Computed values

r2SCAN gives cadmium telluride in No. 216 (under [211] uniaxial tensile stress) a d(Cd–Te) of the most stretched bond at tensile strain ε = 0% of 2.838 Å, a d(Cd–Te) of the most stretched bond at tensile strain ε = 1% of 2.845 Å, a d(Cd–Te) of the most stretched bond at tensile strain ε = 2.5% of 2.854 Å, a d(Cd–Te) of the most stretched bond at tensile strain ε = 5% of 2.878 Å, a d(Cd–Te) of the most stretched bond at tensile strain ε = 7.5% of 2.905 Å and a d(Cd–Te) of the most stretched bond at tensile strain ε = 10% of 2.938 Å.